First-principles data

We ran DFT (r2SCAN) on an O atom (bonded to 3 In and 1 Zn; 3.87 Å from the defect) at an O vacancy holding one H (charge +1; as H on metal; the missing O was bonded to 2 In and 1 Ga; nearest metals Ga at 2.0 Å, In at 2.1 Å, In at 2.7 Å, Ga at 3.0 Å and Zn at 3.3 Å) in a-InGaZnO4 (low density, 5.53 g/cc) (remark: not checked against measurements; a learned potential made the glass; without the cell's charged background, about 0.2 eV higher per unit of positive charge; with the core hole its sign may differ) and found that its initial-state O 1s core-level binding energy shift relative to the O average in the defect-free film is -0.48 eV and its initial-state ΔBE(O 1s) vs. the same atom without the defect is 0.02 eV.